Simulation summary

Ni3InSn2 (P6/mmm) was studied in N12, where its V/N equals 16.7 Å³ per atom. Within HSE06, AgSbS (C2/m) is found to have a calculated energy gap of 0.34 eV. Lu2TeSeH2 (P-6m2) was studied in LDA, where its calculated minimum direct energy gap equals 1.200 eV. Within PBEsol, ZrAgGa (P63/mmc) is found to have a calculated energy gap of 0.00 eV. Within r2SCAN, GeGa2O4 (Ama2) is found to have an electron effective mass of 1.04 m_0. Cs2LiAlCl6 (Fm-3m) (+2.25% biaxial strain in the (111) plane) was studied in PBEsol, where its strain-induced change in total energy equals 4.055 meV per atom and its mean in-plane stress σ∥ (positive = tensile) equals 1.102 GPa. Within PBEsol, ScCu2GaO4 (P-3m1) is found to have a B0 of 154 GPa. Within MACE-MPA-0 (machine-learned potential), YPb2SbO6 (C2/m) (shear strain of +4.5% between the [001] and [010] directions) (remark: without LO-TO splitting) is found to have a top zone-centre optical mode of 684 cm^-1. TiIrPtNi (Pmmm) was studied in HSE06, where its V/N equals 13.5 Å³ per atom. Within rVV10, Al2S2ClBr (Cm) (+1.2% biaxial strain in the (010) plane) (remark: without LO-TO splitting) is found to have a top zone-centre optical mode of 534 cm^-1. Within PBEsol+D3(BJ), AlBiO4 (Cmcm) (remark: doubtful: it includes the strain energy of another functional's geometry) is found to have a formation energy from the elements of -1.62 eV atom⁻¹. GaAl2PAs2 (I-4m2) was studied in PET-OMat-S (machine-learned potential), where its formation energy from the elements equals -0.47 eV atom⁻¹. Within GFN1-xTB (tight binding), SnGe3 (R-3m) is found to have a V/N of 26.3 Å³ per atom. Within HSE06, KScO2 (P63/mmc) (cell parameters taken from KLuO2) is found to have a calculated minimum direct energy gap of 5.460 eV. CuMg2AlS4 (I-42m) was studied in r2SCAN, where its V/N equals 20.5 Å³ per atom. Ga4Al2BAs7 (R3m) was studied in PET-OMAD-S (machine-learned potential), where its lowest optical phonon frequency at Γ (imaginary shown as negative) equals 34.40 cm^-1, its average lattice thermal conductivity at room temperature equals 13.70 W m⁻¹ K⁻¹, its basal-plane (⊥ c) lattice thermal conductivity at room temperature equals 14.91 W m⁻¹ K⁻¹, its lattice thermal conductivity in the c direction at room temperature equals 11.28 W m⁻¹ K⁻¹ and its Tr(κL)/3 at room temperature with zero isotopic mass variance equals 13.84 W m⁻¹ K⁻¹.